Calculated properties

TiZrHfGeO8 (Pmmm, No. 47) by PBEsol (remark: doubtful: it includes the strain energy of another functional's geometry) => energy of mixing from Hf2TiGeO8 and Zr2TiGeO8 in the Pmmm structure -0.021 meV/atom